* t-ZrO₂, Hf_Zr center: HSE06 (remark: a further charge may be stable) only stable charge 0.00 e
* perovskite BaZrO₃ with 1 Al and 1 Ta both substituting for Zr per 8 formula units, lowest arrangement found, stress-free, space group Pm-3m, pseudocubic axes a ≤ b ≤ c: PBEsol on r2SCAN+rVV10 geometries (remark: not checked against measurements) mean Born effective charge of Al along a 3.69 e, mean Born effective charge of Al along b 3.69 e, mean Born effective charge of Al along c 3.69 e, mean Born effective charge of Ta along a 7.46 e, mean Born effective charge of Ta along b 7.46 e, mean Born effective charge of Ta along c 7.46 e
* NiSi2 in Fm-3m, dissolved Cu, rich limits set by the pure elements or spontaneous vacancies, ignoring other compounds: PBEsol on r2SCAN geometries (remark: the same calculation in r2SCAN missed its lab check; this route is in doubt) equilibrium activation energy of diffusion by Ni vacancies, from its most stable site (Ni-rich) 8.39 eV, equilibrium activation energy of diffusion by Ni vacancies, from its most stable site (Si-rich) 5.00 eV
* HMe-amd adsorbed on Al-terminated NiAl(100), HMe-amd: N,N'-dimethylacetamidine: detailed balance with unit sticking on rev-vdW-DF2 (remark: this method missed its lab check on binding energies) log10 of the desorption rate constant in s⁻¹ (200 °C) -13.1, log10 of the desorption rate constant in s⁻¹ (300 °C) -7.3, log10 of the desorption rate constant in s⁻¹ (400 °C) -3.3
* Si₃N₄(0001) (beta phase) with surface concentrations of 6.0 × 10¹⁴ Cl/cm² and 6.0 × 10¹⁴ NH/cm², etch step Cl2(g) → Cl (near the surface, with no covalent bond to it) + Cl (on the site's own Si), with the surface's Si-Cl parted, which frees Cl, where Cl isn't free, but shares its unpaired electron with Cl, 2.6 Å away (the first reaction of Cl2 near the Si-N back bond (to *N) of (*N)2(*NH)SiCl), in-plane supercell area: 1.50 nm2: RPBE//r2SCAN+rVV10 (remark: not checked against measurements) adsorption energy before reaction (negative if bound) 0.14 eV, reaction energy (from the separated reactants to the product) 2.70 eV
* amorphous Ga2O3, Ga atom (bonded to 3 O and 1 H; to 4 O without the defect; 1.75 Å from the defect) at an O vacancy holding two H (charge 0; as two H on metals; the missing O was bonded to 3 Ga; nearest metals Ga at 1.8 Å, Ga at 1.9 Å, Ga at 2.0 Å, Ga at 2.8 Å and Ga at 3.2 Å): r²SCAN (remark: such values missed their lab check; a learned potential made the glass) quadrupole coupling C_Q of ⁷¹Ga 26.0 MHz, field-gradient asymmetry η 0.35
* wurtzite GaN in P63mc, Fe on Ga's site next to Mg on Ga's site, charge 0, spin 2, about Cs symmetry, nucleus: Mg with 4 N at 2.02 to 2.14 Å, part of the defect, 3.15 Å from the atom with the most spin: DD-PBE0 on HSE06 geometries (remark: the isotropic part lacks core polarization) isotropic ²⁵Mg hyperfine coupling a -0.77 MHz, axial ²⁵Mg hyperfine coupling b (A∥ = a + 2b) -0.12 MHz
* a 2-atom Sn cluster on monolayer MoTe2, lowest form found, unreacted with the surface: HSE06+D3(BJ)//r2SCAN+rVV10 (remark: the same calculation in r2SCAN+rVV10 missed its lab check) binding energy per atom against isolated adatoms (positive if bound) 0.81 eV, energy to detach one atom as an isolated adatom 1.62 eV, binding energy per atom against free atoms (positive if bound) 2.25 eV
* fcc Au, vacancy-assisted diffusion of substitutional indium on gold sites, path: the lowest for long-range travel: r²SCAN migration barrier 0.49 eV
* a shorted capacitor of tetragonal (P4mm) PbTiO3 (001) on SrO-ended SrRuO3(001) and under Ir(001), 17 cation planes thick, ending in TiO2, cubic perovskite SrRuO3 and fcc Ir strained to fit the film, abrupt single-domain model, polarized away from the top interface, reached by spontaneous reversal from the opposite polarity, planes counted from the interface that the polarization points away from: r2SCAN+rVV10 (remark: not checked against measurements) out-of-plane polar cation-anion offset in cation plane 1 0.23 Å, out-of-plane polar cation-anion offset in cation plane 2 0.36 Å, out-of-plane polar cation-anion offset in cation plane 3 0.28 Å, out-of-plane polar cation-anion offset in cation plane 4 0.36 Å, out-of-plane polar cation-anion offset in cation plane 5 0.28 Å, out-of-plane polar cation-anion offset in cation plane 6 0.36 Å
* α-quartz SiO2(10-10) with 7.6 vicinal silanols per nm², surface O atom (bonded to H and Si, and to Zr of the adsorbate; donating an H bond to O; level with the adsorbate-free surface's top heavy atom) beside intact adsorbed ZrCl4, coverage 0.76 per nm²: r2SCAN on r2SCAN+rVV10 geometries Bader charge of O (ground state) -1.53 e, Bader charge of O (with the core hole, counting its charge) -0.91 e
* non-crystalline In–Ga–Zn oxide with [In]:[Ga]:[Zn] = 1:4:1, Ga atom (neighbours O at 1.85, 1.89, 1.94 and 2.00 Å; H at 1.63 Å; nearest metal Ga at 3.09 Å; 1.63 Å from the defect) at interstitial H (charge -1; as H on metal; nearest metals Ga at 1.6 Å, Zn at 1.8 Å, Ga at 2.8 Å, Ga at 2.9 Å and Ga at 3.0 Å): HSE06 on r2SCAN geometries (remark: such values missed their lab check; a learned potential made the glass; usually not the lowest form at this charge) quadrupole coupling C_Q of ⁷¹Ga 22.5 MHz, field-gradient asymmetry η 0.77
* amorphous ternary oxide containing indium and zinc in a mole ratio of 2 to 1, O atom (of a hydroxyl; neighbours Zn at 2.10 Å (which has 4 O), In at 2.15 Å (5 O), In at 2.23 Å (5 O); H at 1.016 and 2.27 Å; 1.02 Å from the defect) at two interstitial H from a split H2 (charge 0; as one H on metal and a hydroxyl; the metals nearest to either H are Zn at 1.8 Å, In at 2.0 Å, Zn at 2.5 Å, In at 2.6 Å and In at 2.6 Å): r²SCAN (remark: such values missed their lab check; a learned potential made the glass; the sign means little, as η is near 1) quadrupole coupling C_Q of ¹⁷O -2.58 MHz, field-gradient asymmetry η 0.87
* (100) face of TiN with no adsorbed species, one impact of a neutral 5 eV Cl atom, normal incidence, aimed 0.1 Å from the highest Ti atom, along a line passing 0.10 Å from Ti 0.2 Å below the top and 0.10 Å from N 2.2 Å below the top, slab at 0 K, depths measured down from the host's highest atom, negative above it: r2SCAN molecular dynamics (remark: the total energy wasn't well conserved; one trajectory, not a mean) gain in potential energy (at 76.1 fs) -0.72 eV, gain in potential energy (at 97.8 fs) 0.18 eV, gain in potential energy (at 170.7 fs) 1.82 eV, gain in potential energy (at 223.6 fs) -0.73 eV, gain in potential energy (at 292.1 fs) -0.72 eV, gain in potential energy (at 367.6 fs) -1.49 eV
* hexagonal BN, nearest-neighbor B_N–Al_B pair, measured cell parameters, net charge +3, electron spin 1/2, defect symmetry close to Cs: HSE06 net spin on all the Al atoms 0.11 electrons, net spin on all the B atoms 0.68 electrons, net spin on all the N atoms 0.21 electrons
* V/Cu(111) (single adatom): RPBE (remark: the same calculation in r2SCAN+rVV10 missed its lab check on metal adatoms) adsorption energy from the free atom (negative if bound) -2.513 eV
* aqueous conversion of [Co(C6H15NO3)(H2O)2]²⁺ (distorted octahedral, quartet, ligand bound by 3 alcohol OH and 1 amine N, protonated at coordinated alcohol O ×3) to [Co(C6H15NO3)(H2O)5]²⁺ (octahedral, quartet, ligand bound by 1 alcohol O, protonated at alcohol O ×2 and amine N), balanced by liquid water; ligand, in any protonation state: triethanolamine: ωB97M-V/SMD//B3LYP-D4 with no outer waters (remark: not checked against measurements) standard Gibbs energy change at 25 °C 45.6 kJ/mol
* amorphous ternary oxide containing indium and zinc in a mole ratio of 1 to 5, Zn atom (neighbours O at 1.89 and 1.89 Å; H at 1.60 Å; nearest metal Zn at 2.81 Å; 1.6 Å from the defect) at an O vacancy holding two H (charge 0; as two H on metals; the missing O was bonded to 2 In and 2 Zn; nearest metals Zn at 1.9 Å, In at 2.2 Å, In at 2.5 Å, Zn at 2.7 Å and Zn at 3.6 Å): HSE06 ΔSCF on r2SCAN geometries (remark: not checked against measurements; a learned potential made the glass) core-level Zn 2p binding-energy shift (relative to its element's mean in the defect-free film) 0.99 eV
* wurtzite AlN in P63mc, Mg on Al's site next to Mg on Al's site, charge 0, spin 1, about Cs symmetry, nucleus: Mg with 4 N at 1.99 to 2.19 Å, part of the defect, 2.19 Å from the atom with the most spin: HSE06 quadrupole coupling eQVzz/h of ²⁵Mg 20.7 MHz, field-gradient asymmetry η 0.04, net spin on the atom (in its Voronoi cell) 0.024 electrons, net s spin on the atom (in its PAW sphere) -0.003 electrons, net p spin on the atom (in its PAW sphere) 0.007 electrons, net d spin on the atom (in its PAW sphere) 0.005 electrons
* oxygen vacancy near the interface between amorphous Al₂O₃ and ZnO(112̄0), at a depth of 5.3 Å in amorphous Al₂O₃ from interface 2, 3-fold coordinated by Al: r²SCAN (remark: one site in one model; shallow levels aren't counted; a nearby site is lower; a lower state of another sort isn't counted; a lower structure may be missing) stable charge across the gap of ZnO 2 e
* amorphous Ta2O5 with 4.7 OH per nm², Cl atom (bonded to Ta of the surface; accepting an H bond from O) of reacted HCl (split into Cl (on Ta) and H (on O)), coverage 0.79 per nm²: PBEsol ΔSCF on r2SCAN+rVV10 geometries (remark: its lab check passed, but had no case like this; one small patch, and a learned potential made the glass; the surface is metastable, as it has a lower form; other products may be lower) core-level Cl 2p3/2 binding energy (from the vacuum level of the adsorbate-free surface, calibrated to one measured line) 202.92 eV
* monoclinic HfO₂ in P2₁/c, nearest-neighbor Hᵢ–Sn_Hf pair, net spin moment: 1 μB for charge 0, 0 μB for charge -1, metastable defect configuration for charge 0: r²SCAN (remark: one charge is never the lowest (negative U); it has rearranged away from the named sites; such energies were too low in their lab check) vertical emission energy if radiative (electron capture at charge 0) 0.86 eV, vertical photoionization energy (electron release from charge -1) 4.10 eV
* gas-phase dissociation PMe2(NEtMe) → PMe2 + NEtMe: r2SCAN-D4//ωB97X-D3(BJ) (remark: not checked against measurements) bond dissociation energy at 0 K 2.59 eV
* N vacancy near the interface of SiO₂ on polar Al₀.₂₅Ga₀.₇₅N surfaces, 5.9 Å into Al₀.₂₅Ga₀.₇₅N from interface 2, N-face Al₀.₂₅Ga₀.₇₅N (0001̄) / SiO₂, mixed 2 Al, 2 Ga coordination: HSE06 (remark: one site in one model) net spin moment (charge state +1) 0.00 μB, shortest distance across the vacancy, Ga-Ga (charge state +1) 3.11 Å
* tetragonal (P42/nmc) Hf0.5Zr0.5O2 with Sr on 3.12% of the cation sites, compensating vacancies on 1.56% of the O sites and uncompensated vacancies on 3.12% of the O sites, stress-free, one quasi-random Zr16Hf15SrO61 cell: HSE06 (remark: the same calculation in r2SCAN+rVV10 missed its lab check; the tetragonal cell is distorted, and is tetragonal only on average) mean static permittivity (at fixed strain) 35.6, lowest principal static permittivity (at fixed strain) 27.5, middle principal static permittivity (at fixed strain) 34.5, highest principal static permittivity (at fixed strain) 44.7
* BiSbTe₃ in P2/m, Ca_Sb center, alloy with an ordered atomic arrangement: r2SCAN+rVV10 Bader charge of the Ca atom (defect charge -1) 1.44 e
* InAl7N8 in Cm, K on In's site, an ordered alloy, with the pure elements as reservoirs: HSE06 (remark: not checked against measurements) formation energy with Fermi level in mid gap 5.72 eV, most stable charge with Fermi level in mid gap -1 e, formation energy with Fermi level at valence band top (charge +2) 4.48 eV, formation energy with Fermi level at valence band top (charge +1) 5.05 eV, formation energy with Fermi level at valence band top (charge 0) 6.22 eV, formation energy with Fermi level at valence band top (charge -1) 7.99 eV
* aqueous cleavage of the Si-B bond of SiH2(OH)-BH3⁻ (a cluster model of boron-doped silicon) by water (helped by H3PO4), 3 extra explicit H2O, [etchant] = 1 M, direct route, no adduct: PBE0-D3(BJ)/SMD//B3LYP-D4 (remark: this method missed its lab check) Gibbs energy barrier at 25 °C (largest rise from the reactants or any minimum reached first) 64.7 kJ/mol, log10 of the Eyring rate per bond in s⁻¹ (25 °C, 1 mol/L of etchant) 1.5
* protonolysis reaction Pt(OH)F₅(g) + H₂O(g) → Pt(OH)₂F₄(g) + HF(g): PBE0-D3(BJ)//ωB97X-D3(BJ) (remark: the same calculation in ωB97M-V missed its lab check on activation energies; strong spin-orbit coupling is left out) transition-state enthalpy at 298 K (relative to the separated reactants, triplet path, step 2 of 2) 51.9 kJ/mol
* anatase TiO2 in I41/amd, N on O's site next to N on O's site, charge -1, spin 1/2, about C1 symmetry, nucleus: O with 3 Ti at 1.89 to 2.02 Å, 2.8 Å from the atom with the most spin: HSE06 (remark: this charge is never the stable one) net p spin on the atom (in its PAW sphere) 0.017 electrons
* Mo₃Si in Pm3̄n, free-standing 0.43 nm diameter [110] nanowire, wire stoichiometry Mo₅Si₂, 7 atoms in the 1D unit cell: r²SCAN (remark: magnetic here, unlike the bulk, perhaps spuriously; functionals differ widely on its moments; a lower magnetic state may have been missed) density of states at the Fermi level (broadened, with the Fermi level inside its gap) 0.000 states/(eV atom)
* unsupported (111) nanosheet comprising 6 cationic layers of orthorhombic Pca21-ZrO₂, polar axis c, 1 OH⁻ on the positive face and 1 H⁺ on the negative face, with 2 Y for Zr and 1 O vacancy per 46 Å² cell, dopants in the outermost cation layer at the negative face: LDA on r2SCAN+rVV10 geometries (remark: the same calculation in r2SCAN+rVV10 missed its lab check; includes a lasting rearrangement of the host) segregation energy from the film's middle (negative if favorable) -0.602 eV per Y